Bi2OSe2 (Cmc21), electrons; r²SCAN + spin-orbit coupling (remark: The undoped crystal's own electrons and holes change the coefficient by 10 μV/K or more up to 10¹⁸ per cm³ at 900 K, and the second set's often at heavier doping and lower temperature too. Those values hang on the gap, and on giving electrons and holes the same relaxation time. r2SCAN usually makes a gap too narrow. HSE06 gives these bands a gap of 0.79 eV); Seebeck coefficient α for a doping density of 1e+18/cm³ at 600 K -409 μV/K; Seebeck coefficient α for a doping density of 1e+19/cm³ at 600 K -225 μV/K; Seebeck coefficient α for a doping density of 1e+20/cm³ at 600 K -92 μV/K
monoclinic ScSr2SbO6, electron transport; r²SCAN + spin-orbit coupling; Seebeck coefficient α for a doping density of 1e+18/cm³ at 600 K -610 μV/K; Seebeck coefficient α for a doping density of 1e+19/cm³ at 600 K -413 μV/K; Seebeck coefficient α for a doping density of 1e+20/cm³ at 600 K -227 μV/K; Seebeck coefficient α for a doping density of 1e+21/cm³ at 600 K -82 μV/K
pyrite-type PdSb2, valence-band holes; r²SCAN + spin-orbit coupling (remark: The undoped crystal's own electrons and holes change the coefficient by 10 μV/K or more up to 10²¹ per cm³ at 300 K, up to 10²¹ at 600 K and up to 10²¹ at 900 K, and the second set's often at heavier doping and lower temperature too. Those values hang on the overlap, and on giving electrons and holes the same relaxation time. HSE06 gives these bands no gap); Seebeck coefficient α for a doping density of 1e+18/cm³ at 600 K 28 μV/K; Seebeck coefficient α for a doping density of 1e+19/cm³ at 600 K 28 μV/K; Seebeck coefficient α for a doping density of 1e+20/cm³ at 600 K 29 μV/K; Seebeck coefficient α for a doping density of 1e+21/cm³ at 600 K 28 μV/K
monoclinic Na2K4TeO6 (P2_1/c), electron transport; r²SCAN + spin-orbit coupling; Seebeck coefficient α for a doping density of 1e+18/cm³ at 600 K -484 μV/K; Seebeck coefficient α for a doping density of 1e+19/cm³ at 600 K -288 μV/K; Seebeck coefficient α for a doping density of 1e+20/cm³ at 600 K -117 μV/K
monoclinic RbGeCl3 (P2_1/m), valence-band holes; HSE06 + spin-orbit coupling; Seebeck coefficient α for a doping density of 1e+18/cm³ at 600 K 758 μV/K; Seebeck coefficient α for a doping density of 1e+19/cm³ at 600 K 560 μV/K; Seebeck coefficient α for a doping density of 1e+20/cm³ at 600 K 362 μV/K; Seebeck coefficient α for a doping density of 1e+21/cm³ at 600 K 163 μV/K
tetragonal RbLiS (rubidium lithium sulfide) (P4/nmm), valence-band holes; HSE06 + spin-orbit coupling; Seebeck coefficient α for a doping density of 1e+18/cm³ at 600 K 741 μV/K; Seebeck coefficient α for a doping density of 1e+19/cm³ at 600 K 544 μV/K; Seebeck coefficient α for a doping density of 1e+20/cm³ at 600 K 350 μV/K; Seebeck coefficient α for a doping density of 1e+21/cm³ at 600 K 181 μV/K
orthorhombic CdCu2SiSe2S2 (Fmm2), electron transport; r²SCAN + spin-orbit coupling; Seebeck coefficient α for a doping density of 1e+18/cm³ at 600 K -368 μV/K; Seebeck coefficient α for a doping density of 1e+19/cm³ at 600 K -183 μV/K; Seebeck coefficient α for a doping density of 1e+20/cm³ at 600 K -66 μV/K
cubic LaY3O6 (lanthanum yttrium oxide) (Ia-3), valence-band holes; r²SCAN + spin-orbit coupling; Seebeck coefficient α for a doping density of 1e+18/cm³ at 600 K 786 μV/K; Seebeck coefficient α for a doping density of 1e+19/cm³ at 600 K 587 μV/K; Seebeck coefficient α for a doping density of 1e+20/cm³ at 600 K 389 μV/K; Seebeck coefficient α for a doping density of 1e+21/cm³ at 600 K 196 μV/K